{"compound": "In replacing Si near the interface of an amorphous SiO2 layer on amorphous InGaZnO4", "system": "z = 5.8 Å into a-SiO2 (z = 0 at interface 2), bonding neighbors: 4 O", "method": "HISS", "remark": "one site in one model; a metastable level in HSE06; involves a charge at which the stack's own anions bond to each other; not converged with the cell's size; the same calculation in HSE06 missed its lab check", "transition level above valence band of amorphous InGaZnO4 (+1/0) [eV]": 2.63}